Simulation summary

rev-vdW-DF2//r²SCAN+rVV10 predicts that TiI4 adsorbed on a full inhibitor layer of aniline (bound by aniline → C6H6N* + ½ H2; 1.9 per nm²) on bare (0001) face of ruthenium (supercell area of 1.57 nm²) (remark: not checked against measurements) has a molecular E_ads, negative for exothermic adsorption of -3.12 eV.

optB88-vdW//r²SCAN+rVV10 gives H2 adsorbed on β-Si3N4(0001) with 6.0 OH and 6.0 NH per nm², carrying the product of O-H* + Mo(MeCp)(CO)2(NO) → O-Mo(CO)2(NO)* + MeCpH (supercell area of 1.50 nm²) (remark: not checked against measurements; the precursor's own reaction is doubtful; the slab has a lower form) a molecular E_ads, negative for exothermic adsorption of -0.20 eV.